DFT results

We ran PBE0-D3(BJ) on r2SCAN+rVV10 geometries on the reaction Si-O + HBr → Si-Br + H-O of one molecule with one Si-O bond in Si27C18O45H54 supercell representing low-k OSG (SiCOH) with 2 terminal methyls per 3 Si (one site picked for a low-lying TS, d(Si–O) = 1.63 Å, ∠Si–O–Si = 140°, attacked Si bound to 3 O + 1 C, leaving O to 2 Si) (remark: not checked against measurements; the glass is a bond-switching model) and found that its energy of the unreacted molecule adjacent to the bond vs. the isolated molecule and guest-free glass is -0.38 eV.
When ordered Mg0.5Zn0.5Ag [Fm-3m, No. 225] (monocrystalline, zero surface specularity, mean over crystallographic orientations) is calculated with RPBE + a Boltzmann size-effect model (remark: not checked against measurements; its bulk resistivity comes from a calculation that missed its lab check), the electrical resistivity as a 5 nm thin film at 295 K is 14.0 uOhm cm, the electrical resistivity as a 10 nm thin film at 295 K is 10.0 uOhm cm, the electrical resistivity as a 20 nm thin film at 295 K is 7.84 uOhm cm and the electrical resistivity as a 50 nm thin film at 295 K is 6.48 uOhm cm.
When TiO2 in the rutile structure with La on 1 of the Ti sites and Cl on 1 of the O sites in 8 formula units (lowest-energy config. found, stress = 0, s.g. Imm2, ideal-rutile axes a ≤ b) is calculated with r2SCAN+rVV10 (remark: not checked against measurements; undoped rutile TiO2 comes out much too soft; includes local shifts around the defects), the site-averaged Ti polar displacement δ_a is 0.101 Å, the site-averaged Ti polar displacement δ_b is 0.101 Å and the average polar displacement of Ti along c is 0.000 Å.
We ran transition-state theory on optB88-vdW//r2SCAN+rVV10 on HfCl4 adsorbed on a full inhibitor layer of 3-hexyne (bound by hexyne → C6H9* + ½ H2; 3.4 per nm²), less one molecule per cell, on pristine Co(0001) (1.47 nm² slab cell, gas phase at 10 Pa) (remark: not checked against measurements; with estimated vibrations) and found that its log10(equilibrium coverage) of the molecularly adsorbed species at 250 °C, as a fraction of sites and with reactions neglected is -6.0.
When the reaction hfac* + O* → CF3C(O)CC(CF3)O* + OH* on Cu(111) (hfac: hexafluoroacetylacetonate) is calculated with rev-vdW-DF2, the r(C···H) of the scissile bond in the transition structure is 1.35 Å, the r(H···O) of the newly forming bond in the transition structure is 1.30 Å, the ν_imag of the transition state (magnitude, slab frozen) is 1216 cm⁻¹, the Bader charge on the adsorbate in the transition state (net) is -1.65 e and the ΔZPE‡ (forward) is -0.16 eV.
When a Zn atom (bonded to 4 O at 1.95 to 2.03 Å) in In-Zn-O in the amorphous phase (In:Zn at. ratio 1:1) (quenched structure 2, no defects) is calculated with r2SCAN with semicore states (remark: such values missed their lab check; a learned potential made the glass), the zinc-67 quadrupolar coupling C_Q is 23.4 MHz.
When the reaction Zn(N2H4)* + N2H4(g) → Zn(N2H4)2* at a top Zn atom (originally bonded to 4 F and 1 O) on (10-10) surface of fluorinated wurtzite-type ZnO, 11.9 F atoms/nm² (periodic surface cell, 1.34 nm² in area) is calculated with ωB97M-V//r2SCAN+rVV10 (remark: not checked against measurements; a state may be metastable; the surface is metastable, as it has a lower form), the ligand uptake energy (negative = exothermic) is -1.56 eV.
We ran r2SCAN + SOC + Boltzmann transport with a constant mean free path on Ba2Cu3P4 [Ibam, No. 72] (DFT-r2SCAN optimised structure, c_0 < a_0 < b_0) (remark: not checked against measurements) and found that its three-axis average of the transverse orbital MR at a field-mean free path product of 100 T nm is 1.0 %, its three-axis average of the transverse orbital MR at a field-mean free path product of 1000 T nm is 26 %, its orbital contribution to the longitudinal magnetoresistance at Bλ = 100 T nm, averaged over x, y and z is 0.29 % and its orbital contribution to the longitudinal magnetoresistance at Bλ = 1000 T nm, averaged over x, y and z is 8.2 %.
When the point defect Si_Hf in CdI2-type HfS2 is calculated with r2SCAN+rVV10 with HSE06 band edges (remark: a charge may not be stable), the (0/2+) charge transition level above the VBM is 0.09 eV, the (0/2+) charge transition level below the CBM is 1.77 eV, the (−/0) charge transition level above the VBM is 1.56 eV, the (−/0) charge transition level below the CBM is 0.29 eV, the (2−/−) charge transition level above the VBM is 1.73 eV and the (2−/−) charge transition level below the CBM is 0.12 eV.
When the point defect S_N in WC-type NTa is calculated with RPBE (remark: not checked against measurements), the V_rel is 9.2 Å3, the rate of change of formation energy with (001) in-plane biaxial tensile strain is -293 meV/% and the ∂E_form/∂ε for [100] uniaxial loading with free lateral relaxation, tensile strain positive is -104 meV/%.
We ran DFT (r2SCAN) on the clean, flat (111) facet of CsCl-structured RuAl with Ru termination (primitive surface unit cell) (remark: not checked against measurements; a lower electronic state was found but not used) and found that its interband share of electron reflection is 0.41.
We ran scalar-relativistic PBE0 on an isolated pair of neutral Rb and Te atoms (lowest electronic state found, relative to the separate atoms) (remark: not checked against measurements) and found that its interaction energy at a separation of 0.7 Å is 974.3 eV, its interaction energy at a separation of 0.8 Å is 592.0 eV, its interaction energy at a separation of 0.9 Å is 372.2 eV, its interaction energy at a separation of 1 Å is 244.4 eV, its interaction energy at a separation of 1.1 Å is 165.9 eV and its interaction energy at a separation of 1.2 Å is 114.8 eV.
When the step Ru(CH2CHCH2)* + O* ⟶ CH2CHCH2O* + Ru* on the Ru(0001) slab is calculated with harmonic transition-state theory on optB88-vdW//rev-vdW-DF2 (remark: the same calculation in rev-vdW-DF2 missed its lab check on barriers; the saddle is only one stage's, and another may be higher; DFT didn't follow the whole path), the log10 of the forward rate coefficient in s⁻¹ per surface site at 200 °C, for unit coverages of the reactants is -9.6, the log10 of the forward rate coefficient in s⁻¹ per surface site at 300 °C, for unit coverages of the reactants is -5.8, the log10 of the forward rate coefficient in s⁻¹ per surface site at 400 °C, for unit coverages of the reactants is -3.1 and the log10 of the site-normalized backward rate constant in s⁻¹ at unit coverages, 300 °C is 4.2.
When OH⁻ formation from Bi(OH)2 by gas-phase DEA with loss of neutral Bi(OH) is calculated with B2GP-PLYP-D3(BJ)//ωB97X-D3(BJ) (remark: not checked against measurements), the thermochemical onset at 0 K is 0.98 eV.
When the reaction Si-O + HF → Si-F + H-O of one molecule with one Si-O bond in Si40O40N18C10H14 model of amorphous SiOCN with 11 at.% hydrogen (one representative bond, r = 1.66 Å, attacked atom Si (neighbors O ×2, N ×1, C ×1), leaving atom O (neighbors Si ×2, bond angle 120°)) is calculated with transition-state theory on r2SCAN+rVV10 (remark: not checked against measurements; the glass is a bond-switching model; may be several orders of magnitude too high; the attacked bond doesn't fully break; no tunnelling or back reaction), the common logarithm of the rate constant in s⁻¹ at T = 25 °C, given a molecule neighboring the bond is -15.8 and the log₁₀ of the pseudo-first-order rate constant per bond in s⁻¹, in equilibrium with gas at 1 bar and 25 °C is -15.8.
We ran HSE06 ΔSCF on r2SCAN+rVV10 geometries on an O atom (in C5H13O2Si; bonded to C and Si; accepting an H bond from O; one of 2 alike) of the adsorbed product of the step O-H* + Si(nPr)(OMe)3 → O-Si(nPr)(OMe)2* + MeOH on α-cristobalite SiO2(101) with 4.9 single silanols per nm² (coverage 0.61 per nm²) (remark: its lab check passed, but had no case like this; the product may have lower forms) and found that its O 1s core-electron binding energy (CEBE) from the adsorbate-free substrate's vacuum level on a scale anchored to one measured line is 538.31 eV and its O 1s CLS relative to the substrate component is 0.36 eV.
When a Si atom (bonded to 4 Si at 2.34 to 2.37 Å; 7.0 Å into the Si from the interface) in a stack of Si(111)–Si3N4 interface is calculated with HSE06 ΔSCF (remark: atoms' shifts narrowly missed their lab check; one small model of the interface; the frozen core made Si's shifts 12% too large in test molecules), the Si 2p chemical shift from the average binding energy in the bulk-like region of the elemental Si is 0.00 eV.
We ran r2SCAN molecular dynamics on a recoiling O atom in HfO2 (192-atom monoclinic baddeleyite cell at 0 K, a < b < c setting, β = 99°, one event with 24.8 eV transferred to an atom bound to 4 Hf, knocked approximately 3° away from [010] and 48° away from a bonded neighbour, with the O atom 2.7 Å ahead lying 0.4 Å off the initial line of flight) (remark: may be off, as a trajectory didn't conserve energy well) and found that its excess potential energy over the defect-free crystal at t = 27.67 fs is 16.35 eV, its excess potential energy over the defect-free crystal at t = 41.95 fs is 13.78 eV, its excess potential energy over the defect-free crystal at t = 61.78 fs is 16.73 eV, its excess potential energy over the defect-free crystal at t = 95.37 fs is 15.84 eV, its excess potential energy over the defect-free crystal at t = 140.69 fs is 14.76 eV and its excess potential energy over the defect-free crystal at t = 208.19 fs is 13.59 eV.
We ran ωB97X-D3(BJ) on the gas-phase insertion Si2H6 + SiH2 → Si3H8 and found that its ΔS of reaction at 1 bar and 298 K is -139.1 J/(mol K) and its zero-point vibrational energy contribution to the heat of reaction is 15.1 kJ mol⁻¹.
We ran HSE06 on r2SCAN geometries on an O atom (bonded to 4 In at 2.13 to 2.56 Å) in amorphous InGaZnO_x (In/Ga/Zn molar ratio 5/1/6) (quenched structure 1, no defects) (remark: such values missed their lab check; a learned potential made the glass) and found that its NQCC C_Q for ¹⁷O is 4.47 MHz.
When the aqueous cleavage of the Si-Si bond of Si(AsH2)(SiH3)(OH)-SiH3 (a cluster model of silicon with arsenic) by F⁻ (3 further explicit waters, etchant at 1 mol/L, associative path) is calculated with LC-ωPBE-D3(BJ)/SMD//B3LYP-D4 (remark: this method missed its lab check), the effective activation Gibbs energy at 25 °C (maximum rise above the lowest preceding minimum, reactants included) is 91.6 kJ mol⁻¹ and the common logarithm of the transition-state theory (TST) rate per bond per second in 1 molar etchant at 25 °C is -3.3.
When wurtzite AlN with Y on 16.7% of the cation sites ((0001) film at +3% biaxial strain, one quasi-random Al40Y8N48 cell, uniform polarization reversal through the layered hexagonal structure) is calculated with DFT (r2SCAN) (remark: the same calculation in r2SCAN+rVV10 missed its lab check; real films switch at far lower fields), the forward-switching intrinsic E_c, from the steepest gradient of the energy–polarization path is 22.7 MV/cm and the theoretical intrinsic coercivity from the steepest slope of the polarization-reversal path, backward is 22.6 MV/cm.
When the reaction GaH3(OH2)(g) + e⁻ → GaH2(OH2)(g) + H⁻(g) is calculated with ωB97M-V//ωB97X-D3(BJ) (remark: not checked against measurements), the thermochemical onset at 0 K is 2.73 eV.
When adsorbed SiH3OH on Mo(111) is calculated with optB88-vdW//rev-vdW-DF2 (remark: the same calculation in rev-vdW-DF2 missed its lab check), the adsorption energy ΔE_ads (exothermic negative) is -1.75 eV and the formation energy relative to H2O(g), SiH4(g) and H2(g) is -2.43 eV.